In₇Se₂S₇ (C2/m) by r2SCAN+rVV10, for the best-conducting or the mean polarisation -> lowest plasmon energy for the most conductive or the average polarisation 1.65 eV
half-Heusler MnPtSn by r2SCAN, for the best-conducting or the mean polarisation -> lowest plasmon energy for the most conductive or the average polarisation 1.98 eV
Be₁₂SiB₆ (P3m1), wavelength: 633, thickness: 10 by PBEsol, for the best-conducting or the mean polarisation -> lowest plasmon energy for the most conductive or the average polarisation 1.84 eV
Tb₅P₂S₃ (Immm) by r2SCAN, for the best-conducting or the mean polarisation -> lowest plasmon energy for the most conductive or the average polarisation 1.98 eV
half-Heusler MgPtSn, wavelength: 633, thickness: 10 by PBEsol, for the best-conducting or the mean polarisation -> lowest plasmon energy for the most conductive or the average polarisation 2.65 eV
MgAl₂Zr₆N₉ (R3m) by r2SCAN, for the best-conducting or the mean polarisation -> lowest plasmon energy for the most conductive or the average polarisation 2.51 eV
KTe2 (I4/mmm) by r2SCAN, for the best-conducting or the mean polarisation -> lowest plasmon energy for the most conductive or the average polarisation 4.28 eV
LiZr₄N₅ (I4/m) by r2SCAN, for the best-conducting or the mean polarisation -> lowest plasmon energy for the most conductive or the average polarisation 2.16 eV
Sm₄MgRh (F-43m) by r2SCAN, for the best-conducting or the mean polarisation -> lowest plasmon energy for the most conductive or the average polarisation 11.93 eV
Li₄Bi₃ (Immm) by r2SCAN, for the best-conducting or the mean polarisation -> lowest plasmon energy for the most conductive or the average polarisation 3.58 eV
LiMg₄Cu₄Ge₄ (P-43m), wavelength: 633, thickness: 10 by PBEsol, for the best-conducting or the mean polarisation -> lowest plasmon energy for the most conductive or the average polarisation 1.79 eV
Sr₇LaSi₁₆ (P6/mmm) by r2SCAN+rVV10, for the best-conducting or the mean polarisation -> lowest plasmon energy for the most conductive or the average polarisation 2.53 eV
KBa₅Bi₆O₁₈ (P3) by r2SCAN, for the best-conducting or the mean polarisation -> lowest plasmon energy for the most conductive or the average polarisation 0.60 eV
Bi₇Te (P-3m1) by r2SCAN+rVV10, for the best-conducting or the mean polarisation -> lowest plasmon energy for the most conductive or the average polarisation 14.13 eV
fluorite-type PtIn₂ by r2SCAN, for the best-conducting or the mean polarisation (remark: above a zero of ε1 at 2.61 eV that is too damped to count) -> lowest plasmon energy for the most conductive or the average polarisation 12.91 eV
vanadium(IV) oxide(B) (C2/m) by r2SCAN, for the best-conducting or the mean polarisation (remark: above a zero of ε1 at 1.02 eV that is too damped to count) -> lowest plasmon energy for the most conductive or the average polarisation 10.94 eV
BaSrLa₂O₄ (P4/mmm) by r2SCAN, for the best-conducting or the mean polarisation -> lowest plasmon energy for the most conductive or the average polarisation 2.19 eV
tantalum monosulfide (P-6m2) by r2SCAN, for the best-conducting or the mean polarisation -> lowest plasmon energy for the most conductive or the average polarisation 2.09 eV
Ti6Ge2N9 (R-3m) by r2SCAN, for the best-conducting or the mean polarisation -> lowest plasmon energy for the most conductive or the average polarisation 2.07 eV
Sr₃FeWMoO₉ (P4mm), wavelength: 555, thickness: 200 by r2SCAN, for the best-conducting or the mean polarisation (remark: above a zero of ε1 at 0.77 eV that is too damped to count) -> lowest plasmon energy for the most conductive or the average polarisation 1.59 eV
SrAl₅Si (P4/mmm) by r2SCAN, for the best-conducting or the mean polarisation -> lowest plasmon energy for the most conductive or the average polarisation 13.27 eV
CsCl-type YCu by r2SCAN+rVV10, for the best-conducting or the mean polarisation (remark: above a zero of ε1 at 2.19 eV that is too damped to count) -> lowest plasmon energy for the most conductive or the average polarisation 10.46 eV
In3SnO6 (Ia-3) by r2SCAN+rVV10, for the best-conducting or the mean polarisation -> lowest plasmon energy for the most conductive or the average polarisation 1.81 eV